When LuCuSi in P63mc (+3% biaxial strain in the (0001) plane, other dimensions held) is calculated with mTASK, the D(E) averaged from about 0.2 eV below to about 0.2 eV above E_F is 0.117 states/eV per atom.
We ran PBEsol+DMFT on CaRuO4 in I4_1/a, #88 ((001) plane strained biaxially by -1%) and found that its largest persistent d-electron local moment in the paramagnet is 1.244 μ_B and its largest instantaneous d-shell moment m_inst is 1.934 μ_B.